DFT results

compound; case; theory; Xe partial atomic charge (Hirshfeld) [e]; F partial atomic charge (Hirshfeld) [e]; Hirshfeld ρ_s(Xe); Hirshfeld ρ_s(F)
gaseous XeF; name: xenon monofluoride; ωB97X-D3(BJ); 0.21; -0.21; 0.33; 0.68